* tetragonal BiSi₂Zr₅ in I4/mcm, no. 140: DFT (r2SCAN) resistivity times mean free path along worst axis 25.4 ×10⁻¹⁶ Ω m²
* monoclinic Ag₂AlLa₈ in C2/m, no. 12: DFT (r2SCAN) resistivity times mean free path along worst axis 29.3 ×10⁻¹⁶ Ω m²
* NpAs2 in P4/nmm: DFT (r2SCAN) resistivity times mean free path along worst axis 176 ×10⁻¹⁶ Ω m²
* tetragonal CuGe₂RhSr in I4̄m2, no. 119: DFT (r2SCAN) resistivity times mean free path along worst axis 14.3 ×10⁻¹⁶ Ω m²